{"formula": "Rb2AgCu2F7", "sg": "I4/mmm", "xc": "r2SCAN+U", "electric field gradient (EFG) Vzz at copper nuclei [×10²¹ V/m²]": 29.2, "η of the EFG at Cu": 0.00, "magnitude of the Cu quadrupole coupling constant [MHz]": 155, "highest pure quadrupole resonance frequency of copper [MHz]": 77.6}
{"formula": "Tl2ZnSiTe4", "sg": "I-42m", "xc": "r2SCAN+rVV10", "electric field gradient (EFG) Vzz at silicon nuclei [×10²¹ V/m²]": 0.014, "η of the EFG at Si": 0.00, "electric field gradient (EFG) Vzz at tellurium nuclei [×10²¹ V/m²]": 38.1, "η of the EFG at Te": 0.36}
{"formula": "C7H5BiMoO2", "sg": "C2/c", "xc": "r2SCAN+rVV10", "electric field gradient (EFG) Vzz at molybdenum nuclei [×10²¹ V/m²]": 13.9, "η of the EFG at Mo": 0.31, "magnitude of the Mo quadrupole coupling constant [MHz]": 7.37, "highest pure quadrupole resonance frequency of molybdenum [MHz]": 2.17, "electric field gradient (EFG) Vzz at bismuth nuclei [×10²¹ V/m²]": 55.4, "η of the EFG at Bi": 0.88}
{"formula": "lead selenide", "sg": "P63mc", "xc": "r2SCAN+rVV10", "electric field gradient (EFG) Vzz at lead nuclei [×10²¹ V/m²]": -4.19, "η of the EFG at Pb": 0.00, "electric field gradient (EFG) Vzz at selenium nuclei [×10²¹ V/m²]": 4.63, "η of the EFG at Se": 0.00}
{"formula": "TlLuMnSe3", "sg": "Cmcm", "xc": "r2SCAN+rVV10", "electric field gradient (EFG) Vzz at thallium nuclei [×10²¹ V/m²]": 2.87, "η of the EFG at Tl": 0.57, "electric field gradient (EFG) Vzz at lutetium nuclei [×10²¹ V/m²]": 8.70, "η of the EFG at Lu": 0.24, "magnitude of the Lu quadrupole coupling constant [MHz]": 734, "highest pure quadrupole resonance frequency of lutetium [MHz]": 156}
{"formula": "Ti4GaSiC2", "sg": "P-6m2", "xc": "DFT-r2SCAN", "electric field gradient (EFG) Vzz at carbon nuclei [×10²¹ V/m²]": 0.21, "η of the EFG at C": 0.00}
{"formula": "CrRh2Au", "sg": "P4/mmm", "xc": "DFT-r2SCAN", "electric field gradient (EFG) Vzz at chromium nuclei [×10²¹ V/m²]": -1.42, "η of the EFG at Cr": 0.00, "magnitude of the Cr quadrupole coupling constant [MHz]": 5.17, "highest pure quadrupole resonance frequency of chromium [MHz]": 2.58, "electric field gradient (EFG) Vzz at rhodium nuclei [×10²¹ V/m²]": 0.51, "η of the EFG at Rh": 0.00}
{"formula": "C12H12N2O2S", "sg": "P-1", "xc": "r2SCAN+rVV10", "electric field gradient (EFG) Vzz at sulfur nuclei [×10²¹ V/m²]": 18.0, "η of the EFG at S": 0.81, "magnitude of the S quadrupole coupling constant [MHz]": 30.2, "highest pure quadrupole resonance frequency of sulfur [MHz]": 16.7}
{"formula": "RhBiAs", "sg": "P21/c", "xc": "DFT-r2SCAN", "electric field gradient (EFG) Vzz at arsenic nuclei [×10²¹ V/m²]": -11.7, "η of the EFG at As": 0.55, "magnitude of the As quadrupole coupling constant [MHz]": 88.1, "highest pure quadrupole resonance frequency of arsenic [MHz]": 46.2}
{"formula": "CdInSbSe", "sg": "R3m", "xc": "r2SCAN+rVV10", "electric field gradient (EFG) Vzz at cadmium nuclei [×10²¹ V/m²]": -4.19, "η of the EFG at Cd": 0.00, "electric field gradient (EFG) Vzz at indium nuclei [×10²¹ V/m²]": 8.42, "η of the EFG at In": 0.00, "magnitude of the In quadrupole coupling constant [MHz]": 157, "highest pure quadrupole resonance frequency of indium [MHz]": 26.2}
{"formula": "Ra2OI2", "sg": "Ibam", "xc": "r2SCAN+rVV10", "electric field gradient (EFG) Vzz at iodine nuclei [×10²¹ V/m²]": 5.78, "η of the EFG at I": 0.54, "magnitude of the I quadrupole coupling constant [MHz]": 96.2, "highest pure quadrupole resonance frequency of iodine [MHz]": 27.5}
{"formula": "LaGaSe2", "sg": "Pm", "xc": "r2SCAN+rVV10", "electric field gradient (EFG) Vzz at lanthanum nuclei [×10²¹ V/m²]": 1.61, "η of the EFG at La": 0.39, "magnitude of the La quadrupole coupling constant [MHz]": 7.99, "highest pure quadrupole resonance frequency of lanthanum [MHz]": 1.69, "electric field gradient (EFG) Vzz at gallium nuclei [×10²¹ V/m²]": -9.21, "η of the EFG at Ga": 0.25}
{"formula": "SrRhAlSi2", "sg": "I-4m2", "xc": "DFT-r2SCAN", "electric field gradient (EFG) Vzz at strontium nuclei [×10²¹ V/m²]": -0.48, "η of the EFG at Sr": 0.00, "magnitude of the Sr quadrupole coupling constant [MHz]": 3.54, "highest pure quadrupole resonance frequency of strontium [MHz]": 0.589, "electric field gradient (EFG) Vzz at aluminum nuclei [×10²¹ V/m²]": -0.52, "η of the EFG at Al": 0.00}
{"formula": "AmSbO4", "sg": "P21/c", "xc": "DFT-r2SCAN", "electric field gradient (EFG) Vzz at antimony nuclei [×10²¹ V/m²]": 5.72, "η of the EFG at Sb": 0.17, "magnitude of the Sb quadrupole coupling constant [MHz]": 75.1, "highest pure quadrupole resonance frequency of antimony [MHz]": 22.4}
{"formula": "Ca2Pt2P", "sg": "C2/c", "xc": "DFT-r2SCAN", "electric field gradient (EFG) Vzz at calcium nuclei [×10²¹ V/m²]": -3.17, "η of the EFG at Ca": 0.89, "magnitude of the Ca quadrupole coupling constant [MHz]": 3.13, "highest pure quadrupole resonance frequency of calcium [MHz]": 0.614, "electric field gradient (EFG) Vzz at phosphorus nuclei [×10²¹ V/m²]": 3.52, "η of the EFG at P": 0.76}
{"formula": "Ba2SnTe4", "sg": "P21/m", "xc": "r2SCAN+rVV10", "electric field gradient (EFG) Vzz at tin nuclei [×10²¹ V/m²]": 2.37, "η of the EFG at Sn": 0.11}
{"formula": "La8CoNiIr2", "sg": "Cmmm", "xc": "DFT-r2SCAN", "electric field gradient (EFG) Vzz at cobalt nuclei [×10²¹ V/m²]": -7.99, "η of the EFG at Co": 0.24, "magnitude of the Co quadrupole coupling constant [MHz]": 81.2, "highest pure quadrupole resonance frequency of cobalt [MHz]": 17.3, "electric field gradient (EFG) Vzz at nickel nuclei [×10²¹ V/m²]": -6.83, "η of the EFG at Ni": 0.60}
{"formula": "Ba2Cu2SbAs", "sg": "P-6m2", "xc": "r2SCAN+rVV10", "electric field gradient (EFG) Vzz at barium nuclei [×10²¹ V/m²]": -5.03, "η of the EFG at Ba": 0.00, "magnitude of the Ba quadrupole coupling constant [MHz]": 28.7, "highest pure quadrupole resonance frequency of barium [MHz]": 14.4, "electric field gradient (EFG) Vzz at antimony nuclei [×10²¹ V/m²]": -5.54, "η of the EFG at Sb": 0.00}
{"formula": "NaSnBrF2", "sg": "P21/m", "xc": "DFT-r2SCAN", "electric field gradient (EFG) Vzz at bromine nuclei [×10²¹ V/m²]": -6.08, "η of the EFG at Br": 0.56, "magnitude of the Br quadrupole coupling constant [MHz]": 45.4, "highest pure quadrupole resonance frequency of bromine [MHz]": 23.8}
{"formula": "Ba2Au2In", "sg": "C2/c", "xc": "DFT-r2SCAN", "electric field gradient (EFG) Vzz at barium nuclei [×10²¹ V/m²]": 7.18, "η of the EFG at Ba": 0.93, "magnitude of the Ba quadrupole coupling constant [MHz]": 41.0, "highest pure quadrupole resonance frequency of barium [MHz]": 23.3, "electric field gradient (EFG) Vzz at indium nuclei [×10²¹ V/m²]": 4.20, "η of the EFG at In": 0.10}
{"formula": "Rb2K2BeP2", "sg": "R-3m", "xc": "r2SCAN+rVV10", "electric field gradient (EFG) Vzz at rubidium nuclei [×10²¹ V/m²]": -0.47, "η of the EFG at Rb": 0.00, "magnitude of the Rb quadrupole coupling constant [MHz]": 1.53, "highest pure quadrupole resonance frequency of rubidium [MHz]": 0.764, "electric field gradient (EFG) Vzz at potassium nuclei [×10²¹ V/m²]": 2.97, "η of the EFG at K": 0.00}
{"formula": "Ba4ScPu3O12", "sg": "C2/m", "xc": "r2SCAN+U", "electric field gradient (EFG) Vzz at scandium nuclei [×10²¹ V/m²]": 2.75, "η of the EFG at Sc": 0.02, "magnitude of the Sc quadrupole coupling constant [MHz]": 14.6, "highest pure quadrupole resonance frequency of scandium [MHz]": 3.14}
{"formula": "BaSrAuN", "sg": "Cmcm", "xc": "r2SCAN+rVV10", "electric field gradient (EFG) Vzz at barium nuclei [×10²¹ V/m²]": 11.6, "η of the EFG at Ba": 0.30, "magnitude of the Ba quadrupole coupling constant [MHz]": 66.2, "highest pure quadrupole resonance frequency of barium [MHz]": 33.6, "electric field gradient (EFG) Vzz at strontium nuclei [×10²¹ V/m²]": -10.1, "η of the EFG at Sr": 0.08}
{"formula": "EuAl2Cl8", "sg": "P2/c", "xc": "r2SCAN+rVV10", "electric field gradient (EFG) Vzz at europium nuclei [×10²¹ V/m²]": -2.34, "η of the EFG at Eu": 0.62, "magnitude of the Eu quadrupole coupling constant [MHz]": 51.2, "highest pure quadrupole resonance frequency of europium [MHz]": 14.4, "electric field gradient (EFG) Vzz at aluminum nuclei [×10²¹ V/m²]": -0.57, "η of the EFG at Al": 0.41}